Calculated properties

Crystal  Symmetry  Case  Functional  Remark  Result
InGaZnO$_{4}$ with an amorphous structure  -  O atom (bonded to 1 In, 1 Ga and 1 Zn; 2.84 Å from the defect) at an O vacancy (charge 0; the missing O was bonded to 2 In and 1 Ga; nearest metals In at 1.9 Å, In at 1.9 Å, Ga at 3.0 Å, In at 3.1 Å and Ga at 3.5 Å)  r2SCAN meta-GGA  not checked against measurements; a learned potential made the glass; with the core hole its sign may differ  initial-state O 1s core-level binding energy shift relative to the O average in the defect-free film -0.19 eV; O 1s binding energy shift in the initial-state approximation, relative to the same atom without the defect -0.10 eV
bare copper(111)  -  reaction [C4H8S]H* + RuO4 → [C4H8S]ORuO2(OH)* at a full inhibitor layer of butanethiol (bound by BuSH → C4H9S* + ½ H2; 6.1 per nm²), supercell area of 1.48 nm²  rev-vdW-DF2//r²SCAN+rVV10  not checked against measurements  reaction energy to the adsorbed products, relative to the separated reactants -0.93 eV
an antiparallel bilayer of CdI2-type ZnCl2 on H-MoTe2 in AbA CbA stacking  -  sites lettered from the bottom, anions in capitals, strained to a common lattice  HSE06 on r²SCAN+rVV10 geometries  not checked against measurements  calculated bandgap 1.53 eV
loss of H⁺ from [WO$_{2}$F$_{3}$(H$_{2}$O)]⁻ to give [WO$_{2}$F$_{3}$(OH)]²⁻ in aqueous solution  -  -  PBE0-D3(BJ)/SMD//B3LYP-D4 with 12 explicit outer waters  the same calculation in ωB97M-V/SMD missed its lab check; the method's mean absolute error on like measurements is 2.2 log units  pK_a at 25 °C 4.0
aqueous cleavage of the Y-O bond of Y(OH)2(H2O)-OSi(OH)3 (a cluster model of a silicate of Y) by acid hydrolysis with H3O⁺  -  hydrolytic pathway, 1 M etchant, 3 added explicit waters  ωB97M-V/C-PCM//B3LYP-D4  this method missed its lab check; the change with temperature is unreliable; the metal has fewer neighbors than in many solids, so may react far more easily than its film; the metal may hold too few waters; ωB97M-V's barriers on metals are below measured ones; forms with a further bridge, which can be much lower, were left out  log10 of the pseudo-first-order Eyring rate constant per bond in s⁻¹ at 80 °C and 1 mol/L etchant 5.9; log10 of the pseudo-first-order Eyring rate constant per bond in s⁻¹ at 160 °C and 1 mol/L etchant 7.1
bare ruthenium(0001)  -  inhibitor layer of phenylphosphonic acid (bound by PhPO3H2 → PC6H6O3* + ½ H2), supercell area of 1.57 nm²  r²SCAN+rVV10  this method missed its lab check on layers' densities and losses  ΔE per molecule added, θ = 0 → 0.6 nm⁻² -4.53 eV; ΔE per molecule added, θ = 0.6 → 1.3 nm⁻² -4.46 eV; ΔE per molecule added, θ = 1.3 → 1.9 nm⁻² -4.39 eV; ΔE per molecule added, θ = 1.9 → 2.5 nm⁻² -1.19 eV
Mo(110) with half a monolayer of O adsorbed at three-fold hollows in a (2×1) pattern  -  C atom (in C6H15O3Si; bonded to 2 H, O and C; one of 3 alike) of reacted Si(OEt)4 (split into C6H15O3Si (on Mo and O) and C2H5O (on Mo)), adsorbed at a surface density of 0.89 × 10¹⁴ per cm²  r²SCAN+rVV10  other products may be lower  shortest C–H bond length 1.09 Å; largest bond length d(C–H) 1.10 Å; C–O bond length 1.43 Å; internuclear distance of the carbon-carbon bond 1.51 Å; vertical distance above the highest heavy atom of the adsorbate-free surface 2.7 Å
amorphous Ta$_{2}$O$_{5}$ surface bearing 4.7 OH groups per nm²  -  reaction Mo(cht)(CO)3 → Mo(cht)(CO)2* + CO (Mo(cht)(CO)3 = tricarbonyl(cycloheptatriene)molybdenum), 10 Pa gas pressure, 1.27 nm² cell  transition-state theory on r²SCAN+rVV10  this method missed its lab check on sticking probabilities; one patch of a glass that a learned potential made; other bonds change too; the slab has a lower form  common logarithm of the net per-site reaction rate in s⁻¹ at 150 °C, competition from other reactions ignored -6.3; common logarithm of the net per-site reaction rate in s⁻¹ at 250 °C, competition from other reactions ignored -4.8; common logarithm of the net per-site reaction rate in s⁻¹ at 350 °C, competition from other reactions ignored -4.5; common logarithm of the net per-site reaction rate in s⁻¹ at 450 °C, competition from other reactions ignored -4.2
beta-Si3N4  P63/m  interstitial H, net spin 0 μB at charge +1 and 1 μB at charge 0, in a metastable form at charge +1  r2SCAN meta-GGA  a lower electronic state was found; one charge is never the lowest (negative U); such values missed their lab check  reorganization energy in charge state +1, from the optimized geometry of charge state 0 3.78 eV
Hf(NMe2)4 adsorbed on hydroxylated monoclinic HfO2(-111), with 2.3 terminal OH and 2.3 bridging OH per nm²  -  molecularly adsorbed at 0.76 per nm²  RPBE-D3//r²SCAN+rVV10  not checked against measurements; at best metastable, as a reacted form is lower in r2SCAN+rVV10  adsorption energy (negative if bound) -2.38 eV
amorphous Al2O3 with 7.2 OH per nm²  -  bis(tert-butylimido)bis(dimethylamido)molybdenum adsorbed on a full inhibitor layer of acetylacetone (enol) (bound by Hacac + OH* → C5H7O2* + H2O; 3.6 per nm²), 1.11 nm² cell, gas at 10 Pa  transition-state theory on HSE06-D3(BJ)//r²SCAN+rVV10  not checked against measurements; crowded by its periodic images; one patch of a glass that a learned potential made; the slab has a lower form; with estimated vibrations  log10 θ$_{mol}$,eq (fractional, non-reactive) at 250 °C -8.6
AlH2(Me-amd) adsorbed on Al/Rh-terminated RhAl(110)  -  Me-amd: N,N'-dimethylacetamidinate  rev-vdW-DF2  -  change in zero-point energy upon adsorption 0.01 eV; q$_{ads}$ (Bader) 0.74 e; adsorption-induced work function shift Δφ for a surface area of 1.01 nm² per adsorbate -1.68 eV; top harmonic vibrational frequency of the adsorbed species 3059 1/cm
deprotonation of [AgCl(H$_{2}$O)$_{2}$] in water to give [AgCl(OH)]⁻, H$_{2}$O and H⁺  -  -  r²SCAN-D4/SMD//B3LYP-D4 with no outer waters and a literature proton hydration energy  the same calculation in ωB97M-V/SMD missed its lab check; the method's mean absolute error on like measurements is 4.0 log units  pK_a at 25 °C 10.5
amorphous SiO$_{2}$ surface bearing 4.1 OH groups per nm²  -  reaction Ru(tmm)(CO)3 → Ru(tmm)(CO)2* + CO (Ru(tmm)(CO)3 = tricarbonyl(trimethylenemethane)ruthenium) at a full inhibitor layer of 2,2,6,6-tetramethyl-3,5-heptanedione (enol) (bound by Hthd + OH* → C11H19O2* + H2O; 1.4 per nm²), supercell area of 1.45 nm²  ωB97M-V//r²SCAN+rVV10  not checked against measurements; one patch of a glass that a learned potential made; the reference layer relaxed to a lower form; the slab has a lower form  reaction energy to the adsorbed products, relative to the separated reactants 0.73 eV
gaseous BO2  -  name: boron dioxide  ωB97M-V//ωB97X-D3(BJ)  -  energy change on structural relaxation of the cation after vertical ionization -0.06 eV; E(anion, optimized) − E(anion, neutral geometry) 0.00 eV
amorphous In-Ga-Zn-O (In:Ga:Zn = 3:2:1)  -  In atom (neighbours O at 2.11, 2.12, 2.17, 2.17 and 2.21 Å; nearest metal Ga at 3.06 Å; 2.15 Å from the defect) at an O vacancy (charge +1; the missing O was bonded to 1 In and 2 Ga; nearest metals In at 2.1 Å, Ga at 2.2 Å, Ga at 2.4 Å, Ga at 3.2 Å and In at 3.8 Å)  r2SCAN meta-GGA  not checked against measurements; a learned potential made the glass; this method's Ga and In couplings were 30 to 70% too small in two measured radicals; the isotropic part lacks core polarization; this form is never the stable one in HSE06  ¹¹⁵In Fermi contact hyperfine coupling 103 MHz; principal value of A(¹¹⁵In) with the smallest magnitude 98.0 MHz; ¹¹⁵In hyperfine coupling tensor principal component (intermediate in magnitude) 99.0 MHz; principal ¹¹⁵In hyperfine coupling constant of greatest magnitude 114 MHz
layered hexagonal (held flat) ZnO with Cd on 16.7% of the cation sites  -  stress-free, one quasi-random Zn40Cd8O48 cell  DFT (PBEsol)  the same calculation in HSE06 missed its lab check  calculated bandgap (counting any defect levels) 0.59 eV
an isolated pair of neutral N and As atoms  -  lowest electronic state found, relative to the separate atoms  scalar-relativistic PBE0  not checked against measurements  interaction potential at an internuclear distance of 0.9 Å 58.41 eV; interaction potential at an internuclear distance of 1 Å 31.96 eV; interaction potential at an internuclear distance of 1.1 Å 15.50 eV; interaction potential at an internuclear distance of 1.2 Å 5.643 eV; interaction potential at an internuclear distance of 1.3 Å 0.018 eV; interaction potential at an internuclear distance of 1.4 Å -2.953 eV
surface reaction TaBr$_{2}$* + H* → TaBr* + HBr* on the Al-terminated Al$_{3}$Ta(110) surface  -  -  harmonic transition-state theory on rev-vdW-DF2  this method missed its lab check on barriers  log10 of the forward rate constant in site⁻¹ s⁻¹ at 200 °C and unit coverages -6.2; log10 of the forward rate constant in site⁻¹ s⁻¹ at 300 °C and unit coverages -2.7; log10 of the forward rate constant in site⁻¹ s⁻¹ at 400 °C and unit coverages -0.3; log10 of the reverse rate constant in s⁻¹ at 300 °C, per site at unit coverages 12.3
NO(ads) on CoSi$_{2}$(110), mixed Co–Si termination  -  A = 1.21 nm²  rev-vdW-DF2  a forced packing, past saturation  work function at an adsorbate density of 12.4 nm⁻² 6.06 eV; average Bader charge per adsorbate at a coverage of 12.4 nm⁻² -0.74 e
gaseous Rh(acac)(CO)  -  name: (acetylacetonato)(carbonyl)rhodium  ωB97M-V//ωB97X-D3(BJ)  not checked against measurements; spin-contaminated  vertical detachment energy of the anion 2.06 eV
Ni-doped, O-deficient tetragonal Hf$_{0.5}$Zr$_{0.5}$O$_{2}$ (P42/nmc) with Ni on 6.25% of cation sites and compensating vacancies on 3.12% of O sites  -  no applied stress, one SQS realization with cell contents Hf$_{15}$Zr$_{15}$Ni$_{2}$O$_{62}$  DFT-LDA  not checked against measurements  tr(ε$_{∞}$)/3 5.46
isolated neutral Al–S diatomic system  -  zero of energy at infinitely separated atoms, lowest electronic state obtained  scalar-relativistic ωB97M-V  not checked against measurements  interaction potential at an internuclear distance of 0.4 Å 1019.5 eV; interaction potential at an internuclear distance of 0.45 Å 770.8 eV; interaction potential at an internuclear distance of 0.5 Å 568.0 eV; interaction potential at an internuclear distance of 0.6 Å 320.9 eV; interaction potential at an internuclear distance of 0.7 Å 193.5 eV; interaction potential at an internuclear distance of 0.8 Å 123.4 eV
the gas-phase ion-pair formation e⁻ + TaF5(NH3) → TaF4(NH3)⁺ + F⁻ + e⁻  -  -  B2GP-PLYP-D3(BJ)//ωB97X-D3(BJ)  not checked against measurements  thermodynamic threshold energy at 0 K 9.40 eV